Calculated properties

TaNi4 (I4/m) by r²SCAN → ΔEf -0.22 eV/atom
TlNO3 (R3m) by r²SCAN → ΔEf -0.58 eV/atom [measured: TlNO3 (Pnma): formation enthalpy -243.93 kJ/mol, or -0.50563 eV/atom (298 K)]
rubidium auride (P-1) by r²SCAN → ΔEf -0.30 eV/atom
NaLiMg2As2 (P-4m2) by r²SCAN+rVV10 → ΔEf -0.78 eV/atom